DFT results

crystal & system & functional & remark & d_Cl–H of the adsorbed species [angstrom] \\
\hline
HCl on Si-terminated tetragonal MoSi₂(112) in the presence of preadsorbed chlorine (8.1 × 10¹⁴ atoms/cm²) & slab area 1.24 × 10⁻¹⁴ cm² per cell & rev-vdW-DF2 & the surface itself rearranges; the layer rearranges into a lower form than its reference; may include a further rebuilding of the surface & 1.30 \\
HCl adsorbed on Si-terminated CoSi2(111) precovered with 2.0 Co(Cp) per nm² & slab area 1.49 × 10⁻¹⁴ cm² per cell & rev-vdW-DF2 & - & 1.41 \\